| Crystal | Space group | System | Method | Remark | Result |
|---|---|---|---|---|---|
| CoPd4PtSi3 | Pm | shear strain of +6.75% between the [001] and [010] directions | WC | - | density of states within about 0.2 eV of the Fermi level 0.467 states/eV per atom; spin polarisation near the Fermi level -41.56 %; largest spin moment on one atom 0.867 μB |
| Al4NPSb2 | R3m | - | DFT (r2SCAN) | - | density of states within about 0.2 eV of the Fermi level 0.092 states/eV per atom |
| Cu4ScY3 | Im-3m | - | DFT (LDA) | - | density of states within about 0.2 eV of the Fermi level 0.619 states/eV per atom |
| B2 AuMg | Pm-3m | - | PW91 | - | density of states within about 0.2 eV of the Fermi level 0.271 states/eV per atom |
| CdVLu | I4mm | in the unit cell of ScVCd | DFT (r2SCAN) | - | density of states within about 0.2 eV of the Fermi level 0.663 states/eV per atom; mean Fermi velocity 3.499 10⁵ m/s |
| YCd | Pm-3m | on the lattice of YZn | DFT-PBEsol | doubtful: the average over energy may be far from the value at the Fermi level itself, and can even change the other way | density of states within about 0.2 eV of the Fermi level 1.302 states/eV per atom |
| HfTiCN | R3m | +1.5% [0001] uniaxial strain | AM05 | - | density of states within about 0.2 eV of the Fermi level 0.303 states/eV per atom; mean Fermi velocity 6.631 10⁵ m/s |
| TaNb | P4/nmm | - | PW91 | - | density of states within about 0.2 eV of the Fermi level 1.459 states/eV per atom |
| ordered Al0.5Ga0.5Bi | P4/mmm | - | DFT-PBE | - | density of states within about 0.2 eV of the Fermi level 0.560 states/eV per atom |
| CoPtAgAl | P4mm | - | SCAN | - | density of states within about 0.2 eV of the Fermi level 0.523 states/eV per atom; mean Fermi velocity 3.938 10⁵ m/s; spin polarisation near the Fermi level -36.90 %; largest spin moment on one atom 1.560 μB |
| Ni2Pd3PtFe2 | Pmm2 | -0.8% (001) biaxial strain | DFT-PBEsol | - | density of states within about 0.2 eV of the Fermi level 0.853 states/eV per atom; spin polarisation near the Fermi level -57.76 %; largest spin moment on one atom 3.110 μB; energy relative to the unstrained cell 1.524 meV/atom; mean in-plane stress, positive in tension -2.219 GPa |
| Cu3NF3 | Pm-3m | - | DFT-PBEsol | - | density of states within about 0.2 eV of the Fermi level 0.620 states/eV per atom |